Calculated properties

1. CdMnO2 [No. 166], 10 GPa: PBE mean atomic volume 11.6 A^3/atom
2. RuIr2TaO8 [No. 35]: PBE calculated E_gap 0.00 eV